formula & space group & case & method & remark & result \\
\hline
(111)-oriented polar orthorhombic HfO₂ (space group Pca2_1) between short-circuited (0001)-oriented ruthenium electrodes & - & 6 cation planes thick, hcp Ru strained to fit the film, abrupt single-domain model, polarization counted from cubic fluorite, with 1 O removed for each outermost cation at its top interface, polarized toward the top interface, planes counted from the interface that the polarization points away from & r2SCAN+rVV10 & not checked against measurements & average Bader charge of the cations in cation plane 1 2.56 e; average Bader charge of the cations in cation plane 2 2.66 e; average Bader charge of the cations in cation plane 3 2.66 e; average Bader charge of the cations in cation plane 4 2.66 e; average Bader charge of the cations in cation plane 5 2.65 e; average Bader charge of the cations in cation plane 6 2.01 e \\
monoclinic zirconia & P2₁/c & substitutional Hf on the Zr site paired with substitutional N on the O site, charge 0, spin 1/2, on the O site with 3 Zr at a mean 2.09 Å, about C1 symmetry, nucleus: O with 3 Zr at 2.04 to 2.17 Å, 2.79 Å from the atom with the most spin & DD-PBE0 on HSE06 geometries & this charge is never the stable one & ¹⁷O A_iso -11.1 MHz; anisotropic ¹⁷O hyperfine coupling constant b (A∥ = a + 2b) -5.82 MHz; N↑ − N↓ in the atom's Voronoi cell 0.034 electrons \\
GaN(0001) with 0.75 ML Cl (three per four top-layer Ga atoms) & - & one impact of a neutral 15 eV Ar atom, 0° incidence, aimed 0.1 Å from the midpoint of the widest opening between the uppermost atoms, line of flight 0.89 Å from a Ga atom lying 0.1 Å beneath the top and 0.96 Å from a N atom lying 0.7 Å beneath the top, T_slab = 0 K & r2SCAN molecular dynamics & not checked against measurements; one trajectory, not a mean & KE of reflected Ar 2.46 eV; retained energy fraction of reflected Ar 16.4 %; exit angle of the scattered Ar from the surface normal 6 degrees; change in flight direction of the Ar projectile on reflection 174 degrees \\
fourth intermediate in the aqueous cleavage of the Si-N bond of Si(OSiH3)(NH2)2-NHSiH3 (a cluster model of silicon oxynitride) by HF2⁻ with NH4⁺ & - & 3 further explicit waters, etchant at 1 mol/L, its parts already together, associative path; at this point: adduct & B3LYP-D4/C-PCM & - & interatomic distance r(Si-N) for the bond to the departing group 1.956 angstrom \\
aqueous Ge(SiH₃)(OH)₂-SiH₃ + OH⁻ reaction (Ge–Si cleavage, SiGe cluster model) & - & extra explicit waters: 4, etchant: 1 M, mechanism: associative & ωB97M-V/SMD//B3LYP-D4 & this method missed its lab check & electronic energy ΔE of the product complex referenced to the free reactants -85.8 kJ/mol \\
zinc-blende gallium phosphide & F4̄3m & substitutional Pt on the Ga site, charge-state-specific ground-state geometry & HSE06 & the spin is unsure; not checked against measurements & ε(+1/0) − E_VBM at ΔV/V = -1.5% (hydrostatic) 0.296 eV; ε(+1/0) − E_VBM at ΔV/V = +1.5% (hydrostatic) 0.289 eV; Ev-referenced +1/0 charge-state transition energy at -2% biaxial strain in the (001) plane, most favourable orientation 0.500 eV; Ev-referenced +1/0 charge-state transition energy at +2% biaxial strain in the (001) plane, most favourable orientation 0.279 eV; (+1/0) charge transition level above the VBM at -1% strain under uniaxial stress along [110], most favorable defect orientation 0.300 eV \\
low-cristobalite SiO₂(101) with 4.9 single silanol groups per square nanometre & - & reaction O-H* + Mn(EtCp)2 → O-Mn(EtCp)* + EtCpH (first ligand exchange), 1.63 nm² surface cell & RPBE//r2SCAN+rVV10 & r2SCAN+rVV10 missed its lab check on barriers; a higher saddle may lie on the way; a spin crossing wasn't calculated; the path ends above the lowest product, and the step's own rise may be far lower & energetic span δE, max(Ej − Ei) with state j after state i, desorption included 1.43 eV \\
BN & F-43m & C on B's site next to C on B's site, charge 0, atom: N with 2 C at 1.47 Å and 2 B at 1.59 Å, 1.5 Å from the defect & PBEsol ΔSCF on r2SCAN geometries & such values missed their lab check & binding-energy shift of the N 1s photoemission peak from its position in the defect-free material 1.67 eV \\
bare (1̄11) surface of monoclinic HfO₂ & - & band of the Si-Cl stretch of Cl bonded to Hf and Si (mixed with the symmetric Si-Cl stretch of Cl bonded to Si; skeletal bend at Si bonded to three Cl and O; one mode per cell) at the reacting site after the step SiCl4 → SiCl3* + Cl*, cell area 1.3 nm² & PBEsol & not checked against measurements; the product may have lower forms; rough, from few k-points & infrared intensity per cell, sum of the two in-plane polarizations 41 km/mol \\
HfZrO₄ (HZO) & Pc & substitutional Mg on the Hf site paired with an interstitial H atom, polar orthorhombic phase, Hf and Zr in alternate (001) planes, charge 0, spin 1/2, about C1 symmetry, nucleus: Mg with 7 O at 2.06 to 2.36 Å and 1 H at 2.14 Å, part of the defect, 2.1 Å from the atom with the most spin & HSE06 & this charge is never the stable one & CQ(²⁵Mg) 7.08 MHz; EFG asymmetry parameter η 0.35; N↑ − N↓ in the atom's Voronoi cell -0.005 electrons; l = 0 projected spin population in the atom's PAW sphere -0.001 electrons; p-projected spin magnetization within the atom's PAW sphere -0.001 electrons; integrated d spin density inside the atomic PAW sphere -0.001 electrons \\
the reaction Co(acac)3* + H* → Co(acac)2* + Hacac* on Co/Si-terminated CoSi2(110) & - & Hacac: acetylacetone (enol), acac: acetylacetonate & RPBE//rev-vdW-DF2 & this method puts whole depositions too far uphill & surface reaction energy ΔE, each adsorbate in its own cell -1.38 eV \\
the reaction TaCl5* → TaCl4* + Cl* on Al-terminated Al3Ta(110) precovered with 17.9 Ta per nm² & - & 1.4 nm² cell & harmonic transition-state theory on optB88-vdW//rev-vdW-DF2 & the same calculation in rev-vdW-DF2 missed its lab check on clean surfaces' barriers; may be too fast, as any rise to the separated fragments isn't counted; further bonds break past the saddle & log10 γ at 300 °C, γ = reaction probability per gas-surface collision 0.0 \\
amorphous HfO2 on amorphous Al2O3 & - & interstitial H (charge +1; 4.9 Å into the amorphous Al2O3 from the interface; nearest its centre are H at 0.0 Å, O at 1.0 Å and O at 1.4 Å) in a stack & PBEsol on HSE06 geometries & atoms' shifts narrowly missed their lab check; one small model of the interface & initial-state O 1s core-electron binding energy shift (ΔCEBE) induced by the defect on one atom lying 2.6 Å from its centre, the higher in value of 2 classes at that radius 0.73 eV; defect-induced initial-state Al 2p core-level shift for one atom 2.7 Å from the defect center 0.43 eV; defect-induced initial-state O 1s core-level shift for one atom 2.8 Å from the defect center 0.35 eV; defect-induced initial-state Al 2p core-level shift for one atom 2.8 Å from the defect center 0.52 eV; defect-induced initial-state O 1s core-level shift for one atom 3.2 Å from the defect center 0.35 eV; defect-induced ΔEB(O 1s) (initial state, one atom 3.3 Å from the defect center, 3rd highest of 3 distinct values there) 0.04 eV \\
In-Ga-Zn oxide (amorphous, 1:3:2 metal atomic ratio) & - & O atom (bonded to 1 In, 1 Ga and 2 Zn; 2.85 Å from the defect) at an O vacancy holding two H (charge +2; as one H on metal and a hydroxyl; the missing O was bonded to 1 Ga and 3 Zn; nearest metals Zn at 1.8 Å, Zn at 1.9 Å, Ga at 2.2 Å, Zn at 2.9 Å and Ga at 3.3 Å) & HSE06 on r2SCAN geometries & such values missed their lab check; a learned potential made the glass & ¹⁷O quadrupolar coupling constant C_Q -1.56 MHz \\
GeO₂ in non-crystalline form & - & reaction Ge-O + HBr → Ge-Br + H-O of one molecule with one Ge-O bond, one site picked for a low-lying product, d(Ge–O) = 1.74 Å, ∠Ge–O–Ge = 136°, attacked Ge bound to 4 O, leaving O to 2 Ge & PBE0-D3(BJ) on r2SCAN+rVV10 geometries & not checked against measurements; a learned potential made the glass & initial-state energy (molecule next to the bond) referenced to the free gas and the bare glass -0.44 eV \\
AlH(CH₃)₂* → Al(CH₃)₂* + H* on RuAl(100), Al-terminated, 1.9 PF₃ nm⁻² precoverage & - & surface cell area 1.07 nm² & harmonic transition-state theory on RPBE//rev-vdW-DF2 & it may split as it lands & log10 of the rate constant of the forward reaction in s⁻¹ at 200 °C 4.9; log10 of the rate constant of the forward reaction in s⁻¹ at 300 °C 6.4; log10 of the rate constant of the forward reaction in s⁻¹ at 400 °C 7.5 \\
aqueous cleavage of the Si-O bond of Si(CH3)(OH)2-OSiH3 (a cluster model of a low-k organosilicate) by H2O2 (keeping its O-O bond) & - & extra explicit waters: 3, etchant: 1 M, mechanism: associative & ωB97M-V/SMD//B3LYP-D4 & this method missed its lab check & electronic energy ΔE of the product complex referenced to the free reactants -21.5 kJ/mol \\
reaction SiCl* → Cl* + Si* on Si-terminated NiSi2(111) precovered with 15.6 Si per nm² & - & surface cell area 1.15 nm² & harmonic transition-state theory on r2SCAN+rVV10//rev-vdW-DF2 & the same calculation in rev-vdW-DF2 missed its lab check on clean surfaces' barriers; the surface itself rearranges; the barrier may be too high, as the path starts above the reactants' lowest state & log10 of the rate constant of the forward reaction in s⁻¹ at 200 °C 2.7; log10 of the rate constant of the forward reaction in s⁻¹ at 300 °C 4.5; log10 of the rate constant of the forward reaction in s⁻¹ at 400 °C 5.7; log₁₀(k_−1/s⁻¹), reverse step, per site with θ = 1 for each reacting adsorbate, T = 300 °C 6.2 \\
near-interface H interstitial in the o-Hf₀.₅Zr₀.₅O₂(100)/a-Al₂O₃ stack & - & 6.4 Å into the orthorhombic Hf0.5Zr0.5O2 from interface 1, bonded to 1 O at charge +1, bonded to 1 Hf + 2 Zr at charge -1, Fermi level at the VBM of orthorhombic Hf0.5Zr0.5O2, against H2 molecules & HISS & one site in one model; the H stays a proton, with its electrons on the stack's own atoms; not checked against measurements & E^f (q = 0) 2.68 eV \\
first transition state (TS1) along the pathway by which HF breaks the Nb–O bond of NbO(OH)₂-ONbO(OH)₂ (a cluster representing Nb₂O₅) in water & - & 3 further explicit waters, etchant at 1 mol/L, a path on which the metal first binds the new group; at this point: Nb-F forms and H transfer & ωB97M-V/SMD//B3LYP-D4 & - & Wiberg bond index (WBI) for the Nb-O bond to the departing group 0.98; IAO charge on the central Nb atom 1.88 e; IAO charge on the leaving O -0.81 e; Wiberg bond order of the Nb–F bond being formed 0.08 \\
acetic acid adsorbed on fluorinated bixbyite In2O3(111), with 10.1 F per nm² & - & molecularly adsorbed at 0.56 per nm² & rev-vdW-DF2//r2SCAN+rVV10 & not checked against measurements; one of several forms of this termination & adsorption energy (negative if bound) -1.36 eV \\
Si₄O₅N₂/Si(001) & - & O atom (bonded to 3 Si at 1.77 to 1.93 Å; 2.6 Å from the defect's centre; 0.6 Å into the Si from the interface) at interstitial H (charge +1; 0.1 Å into the Si from the interface) in a stack & r2SCAN ΔSCF on HSE06 geometries & atoms' shifts narrowly missed their lab check; one small model of the interface; includes a wider rearrangement of the stack; atoms move off their sites; includes this model's interface dipole & ΔBE(O 1s) vs. the interior mean of defect-free amorphous Si₄O₅N₂ 0.99 eV \\
GeSe₂ in non-crystalline form & - & one CO2 molecule & PBE0-D3(BJ) on r2SCAN+rVV10 geometries & not checked against measurements; a learned potential made the glass; in some cells counted from a lower form of the glass, or the top is approximate, as no saddle converged & gas permeation barrier, taken as the maximum insertion energy along the easiest path through the glass with respect to the free gas (median of 5 supercells) 0.37 eV; energy barrier for diffusion along the easiest path through the glass (highest point minus lowest-energy site, median of 5 supercells) 0.78 eV \\
hexagonal La₂O₃(0001) with no adsorbed species & - & ligand transfer O* + SF4 → O-SF3* + F*, which hands F to a top La atom (originally bonded to 6 O), 1.20 nm² surface cell & r2SCAN+rVV10 & - & fluorine-lanthanum distance in the transition-state geometry, for the bond that forms 2.53 angstrom; sulfur-oxygen distance in the transition-state geometry, for the bond that forms 1.68 angstrom; r(S-F) at the TS, bond broken 1.93 angstrom; lower bound on the imaginary frequency of the first-order saddle point 49 cm-1 \\
near-interface O vacancy in HfO₂/SiO₂/strained Si₀.₇₅Ge₀.₂₅(001) (in-plane lattice constant of Si) & - & 0.7 Å into the amorphous SiO2 from interface 1, the upper (001) face of Si0.75Ge0.25 against SiO2, total charge 0, reaction: Si-Si + HF → Si-F + H-Si & r2SCAN & one path at one site in one model; not checked against measurements & EIS − E(site⁰) − E(HF, gas) -0.31 eV; ETS − E(site⁰) − E(HF, gas) 0.79 eV \\
amorphous indium zinc oxide with an atomic In:Zn ratio of 1:5 & - & Zn atom (bonded to 5 O; to 4 O without the defect; 2.73 Å from the defect) at interstitial H (charge +1; as a hydroxyl; nearest metals Zn at 2.4 Å, Zn at 2.5 Å, Zn at 2.5 Å, Zn at 2.6 Å and Zn at 2.6 Å) & LAK on r2SCAN geometries & such values missed their lab check; a learned potential made the glass; includes a lasting rearrangement of the glass & ⁶⁷Zn C_Q 16.3 MHz \\
the transition state of the gas-phase ligand exchange PtH2(MeCp)(CH3) + SiH4 → PtH3(MeCp) + SiH3CH3 & - & singlet path & ωB97X-D3(BJ) & - & distance between the Pt and C atoms of the bond being broken 2.29 angstrom; Mayer bond order of the scissile platinum–carbon bond 0.39; distance between the Si and H atoms of the bond being broken 2.07 angstrom; Mayer bond order of the scissile silicon–hydrogen bond 0.28; interatomic distance R(Pt-H) of the incipient bond 1.65 angstrom; forming-bond Pt-H Mayer BO 0.61 \\
free pair of neutral hafnium and mercury atoms & - & lowest state identified, atoms colliding head-on, vs. initial relative kinetic energy & scalar-relativistic CCSD(T) & not checked against measurements; lacks spin-orbit coupling, which matters here & apsis of the collision at 1 eV 2.338 angstrom; apsis of the collision at 3 eV 2.126 angstrom; apsis of the collision at 10 eV 1.841 angstrom; apsis of the collision at 30 eV 1.559 angstrom; apsis of the collision at 100 eV 1.258 angstrom; apsis of the collision at 300 eV 1.010 angstrom \\
amorphous indium zinc oxide with an atomic In:Zn ratio of 1:1 & - & O atom (bonded to 3 In and 1 Zn at 2.02 to 2.37 Å), quenched structure 6, no defects & LAK on r2SCAN geometries & such values missed their lab check; a learned potential made the glass & ¹⁷O quadrupolar coupling constant C_Q 3.03 MHz \\
In-Ga-Zn oxide (amorphous, 3:1:1 metal atomic ratio) & - & O atom (neighbours In at 2.20 Å (which has 6 O), In at 2.25 Å (6 O), In at 2.34 Å (6 O), In at 2.44 Å (4 O); 3.35 Å from the defect) at an O vacancy holding one H (charge -1; as H on metal; the missing O was bonded to 4 In; nearest metals In at 2.2 Å, In at 2.3 Å, In at 2.5 Å, In at 2.6 Å and Ga at 3.5 Å) & LAK ΔSCF on r2SCAN geometries & not checked against measurements; a learned potential made the glass; it may ionize in a larger cell; metals trap two of the electrons, and in HSE06 such forms are almost never as stable as charge +1; without the cell's charged background, about 0.2 eV higher per unit of positive charge & O 1s core-level binding energy shift relative to the O average in the defect-free film -1.12 eV \\
Nb₂N (diniobium nitride) & P3̄1m & vacancy-mediated Rh diffusion, occupying the Nb lattice site, associated with a missing Nb atom & PBEsol on r2SCAN geometries & not checked against measurements & solute–vacancy binding energy (positive = attractive) 0.52 eV \\
interstitial H near the interface of Si3N4 on Si(111) & - & 0.9 Å into the amorphous Si3N4 from interface 1, bonded to 1 N at charge +1, bonded to 1 N at charge -1, Fermi level at the VBM of Si, against H2 molecules & HISS & one site in one model; not checked against measurements & E^f (q = +1) -1.48 eV \\